DFT results

Compound & Space group & Theory & Result \\
\hline
Cs2EuI4 & I4/mmm & r2SCAN+rVV10 shifted to the HSE06 gap & long-wavelength limit of the optical refractive index n$_∞$ 1.71; electronic contribution to the dielectric constant 2.92; refractive index at 589 nm 1.75; birefringence Δn at long wavelengths 0.007; birefringence Δn at 589 nm 0.016; reciprocal dispersive power 22 \\
praseodymium hexaboride & Pm$\bar{3}$m & r²SCAN & Im ε$_{inter}$ at ħω = 0.5 eV 9.0; Im ε$_{inter}$ at ħω = 0.75 eV 2.3; Im ε$_{inter}$ at ħω = 1 eV 0.88; Im ε$_{inter}$ at ħω = 1.25 eV 0.50; Im ε$_{inter}$ at ħω = 1.5 eV 0.52; Im ε$_{inter}$ at ħω = 2 eV 0.56 \\